Simulation summary

the gas-phase ligand exchange Sc(N(CH3)2)3 + Zn(C2H5)2 → Sc(N(CH3)2)2(C2H5) + Zn(N(CH3)2)(C2H5) was studied in collision-limit rate theory on ωB97M-V//ωB97X-D3(BJ) (remark: not checked against measurements; no saddle was found, and the real rate may be far lower), where its base-10 logarithm of an upper bound on the probability of reaction per collision (100 °C, high-pressure limit) equals -9.4, its base-10 logarithm of an upper bound on the probability of reaction per collision (200 °C, high-pressure limit) equals -7.2, its base-10 logarithm of an upper bound on the probability of reaction per collision (300 °C, high-pressure limit) equals -5.7 and its base-10 logarithm of an upper bound on the probability of reaction per collision (400 °C, high-pressure limit) equals -4.7.
Within HSE06, the O–Ge complex (O_N–Ge_Al) in wurtzite AlN (charge -1, spin 1/2, about C1 symmetry, nucleus: Al with 4 N at 1.85 to 1.90 Å, 3.14 Å from the atom with the most spin) (remark: this charge is never the stable one; the isotropic part lacks core polarization) is found to have a smallest-magnitude principal value of the ²⁷Al hyperfine tensor of 17.7 MHz, a principal ²⁷Al hyperfine coupling of second-largest magnitude of 18.0 MHz and a largest-magnitude principal value of the ²⁷Al hyperfine tensor of 20.4 MHz.
a zero-bias MIM junction of FE ZrO₂(001) (Pca2_1) with Mo(110) on both sides (8 cation planes thick, bcc Mo strained to fit the film, abrupt single-domain model, polarization counted from cubic fluorite, with 1/2 H added for each outermost cation at its top interface, at the top electrode) was studied in TASK on r2SCAN+rVV10 geometries (remark: the same calculation in r2SCAN+rVV10 missed its lab check; includes any change in the interface's bonding), where its change in electron Schottky barrier height on polarization reversal (P away from minus toward the electrode) equals 0.26 eV.
the SiCl₃ adsorbate on the silicon-terminated (110) face of Mo₃Si already covered by 5.9 additional silicon atoms per square nanometer (1.35 nm² cell) was studied in rev-vdW-DF2 (remark: this method missed its lab check on clean surfaces), where its energy of formation from HCl(g), SiH₄(g) and H₂(g) equals -2.99 eV and its adsorption energy difference from the bare surface (positive if weaker) equals 0.74 eV.
the reaction C2H5* → CH3* + CH2* on Co/Si-terminated CoSi2(110) was studied in r2SCAN+rVV10//rev-vdW-DF2 (remark: the same calculation in rev-vdW-DF2 missed its lab check), where its Ea from the adsorbed reactant equals 1.42 eV.
H at an interstitial site in amorphous In-Sn oxide (In:Sn = 1:1 at. ratio) (charge +1, as a hydroxyl whose O is bonded to Sn at 2.16 Å, In at 2.24 Å, In at 2.39 Å, with the next O 1.74 Å from H) was studied in r²SCAN (remark: a learned potential made the glass; this method's wavenumbers just missed their lab check), where its harmonic vibrational frequency of the O-H stretch equals 3187 cm^-1, its d_O-H equals 0.993 Å and its H Bader charge equals 0.62 e.
substitutional palladium on an molybdenum site in a-Mo₂C (mean over sites) was studied in r²SCAN (remark: not checked against measurements; a learned potential made the glass; sites were chosen for an easy hop of the host's atom), where its defect-pair binding energy with a neighbouring V_Mo (positive: attractive, negative: repulsive) equals 0.48 eV.
Li on Ga's site next to a vacancy of O in β-Ga2O3 (space group C2/m) (charge +1, spin 1/2, on the Ga site with 4 O at a mean 1.84 Å and the O site with 3 Ga at a mean 1.91 Å, about C1 symmetry, nucleus: Li with 3 O at 1.76 to 1.87 Å, part of the defect, 1.87 Å from the atom with the most spin) was studied in HSE06, where its ⁷Li Fermi contact coupling A_iso equals -3.95 MHz, its dipolar HFCC A_dip of ⁷Li (A∥ = A_iso + 2A_dip) equals 3.21 MHz, its ⁷Li quadrupolar coupling constant CQ equals -0.42 MHz, its asymmetry parameter η equals 0.74, its spin-up minus spin-down electron count in the atom's Voronoi cell equals -0.003 electrons and its p-projected spin magnetization within the atom's PAW sphere equals -0.001 electrons.